Calculated properties

Q: What does HSE06 on r2SCAN geometries give for an In atom (bonded to 5 O and 1 H; to 6 O without the defect; 1.94 Å from the defect) at an O vacancy holding two H (charge +2; as one H on metal and a hydroxyl; the missing O was bonded to 1 In and 3 Zn; nearest metals Zn at 1.9 Å, In at 1.9 Å, Zn at 2.0 Å, Zn at 3.1 Å and Zn at 3.2 Å) in low-density amorphous InGaZnO4 (4.75 g/cm³) (remark: such values missed their lab check, which had only other elements; a learned potential made the glass)?
A: The ¹¹⁵In nuclear quadrupole coupling constant (C_Q) is 90 MHz.